Computed values

LAK on r2SCAN geometries predicts that a Zn atom (bonded to 4 O at 1.97 to 2.10 Å) in low-density non-crystalline InGaZnO4 (mass density 5.53 g/cm³) (quenched, defect-free, sample ID 8) (remark: such values missed their lab check; a learned potential made the glass) has a ⁶⁷Zn quadrupolar coupling constant C_Q of 19.3 MHz.